DFT results

Formula	Space group	System	Functional	Surface energy σ [J/m²]
Rb2NiH4	I4/mmm	(100) surface, 8.8 Å film	GGA-PBEsol	0.2